## MoW2Ru3Ni6 in C2/m
r2SCAN results
avg. distance from W to its 12 NNs: 2.603 Å
avg. distance from Mo to its 12 NNs: 2.605 Å

## Co3 Mn2 Ni3 Pt3 W1 in #2
r2SCAN results
avg. distance from W to its 12 NNs: 2.618 Å

## B8 Mn3 W1 in #69
r2SCAN results
avg. distance from W to its 12 NNs: 2.376 Å